Computed values

HSE06 hybrid DFT predicts that an Al-on-In substitution (AlIn) in Na5InS4 (#11) (1 in 4) (remark: doubtful: it includes the strain energy of another functional's geometry) has a substitution energy E_sub of -1.42 eV.

r2SCAN meta-GGA predicts that a C-on-O substitution (CO) (6-fold site) in BZO (#140) (16.7% C) has a calculated energy gap between occupied and unoccupied states of 0.000 eV.

HSE06 hybrid DFT gives the (0001) surface of Rh3Pt (P63/mmc) (4.4 Å film) a work function φ of 5.39 eV.

DFT (PBEsol) gives a (001) film of BaY3Ru (about 13 Å thick (on the ordered crystal's own axes), with Ca for the outermost Ba) a magnetic moment per atom of 0.07 μB/atom.

mTASK gives a sheet of SiSSe (P21/c) (2 layers) an E_vac − E_VBM of 6.63 eV.

WC predicts that the (11-20) surface of SrCuAs (#194) (6.3 Å film) has an E_vac − E_VBM of 3.39 eV.

HSE06 hybrid DFT predicts that a neutral vacancy on the Ga sublattice (VGa) in BiGaO3 (#62) (40-atom cell) has a calculated widest gap in the density of states around EF of 2.480 eV and a calculated energy gap between occupied and unoccupied states of 0.000 eV.

DFT (PBEsol) predicts that a neutral Y interstitial in Mg3Y2Si3N8 (Pm) (32-atom cell, from the pure elements) has a defect formation energy of 2.42 eV.

SOGGA gives Cu2ZnCl4 (I-42m) a mh* (harmonic average over directions) of 1.771 m_e.

HSE06 hybrid DFT gives Sc substituting for La in La2CuO4 (Cmce) (1 in 8) (remark: doubtful: it includes the strain energy of another functional's geometry) a substitution energy E_sub of 0.56 eV.

DFT (PBEsol) predicts that a neutral vacancy on the Zn sublattice (VZn) (site 1 of 2) in ordered Hg0.5Zn0.5Se (#1) (32-atom cell) has a calculated energy gap between occupied and unoccupied states of 0.000 eV.

DFT (PBEsol) gives the (010) surface of SnGe2SeTe2 (#8) (4.2 Å film) an E_vac − E_VBM of 4.59 eV.

MS-PBEl predicts that a neutral O interstitial in Y2ZnMnO6 (C2/m) (40-atom cell) has a total spin moment ms of the cell of 14 μ_B and a highest spin moment of any atom of 2.737 μ_B.

DFT (PBEsol) predicts that ordered CoGa0.8Al0.2 (#123) has an a of 2.839 Å, a lattice parameter c of 14.16 Å, a mass density of 8.741 g/cm^3, an avg. NN distance rNN of 2.454 Å and a shortest interatomic distance d_min of 2.448 Å.

r2SCAN meta-GGA gives a neutral Ir vacancy (next to 10 Ir and 2 Si) in Ir7Si (Fm-3m) (32-atom cell) (remark: doubtful: the k-mesh, or the interpolation on it, may be too coarse) a density of states within about 0.4 eV of the Fermi energy of 0.758 states/eV per atom.

HSE06 hybrid DFT gives a Si-on-As substitution (SiAs) (site 3 of 5) in In3Al3PAs5 (#6) (1 in 10) (remark: doubtful: it includes the strain energy of another functional's geometry) a substitution energy E_sub of 1.98 eV.